Task: estimate the r2SCAN result for strontium manganese ruthenium oxide (Sr2MnRuO6) in I4/m.
Answer: E_f -2.33 eV per atom

Q: What does r2SCAN give for rubidium cadmium oxide (Rb10Cd3O8) in Cm?
A: The E_f is -1.15 eV per atom.

Task: estimate the PBE result for Eu2O2I in I4/mmm.
Answer: E_f -2.66 eV per atom

Q: What does r2SCAN+U give for lithium iron oxide (Li7Fe9O16) in P1?
A: The E_f is -1.86 eV per atom.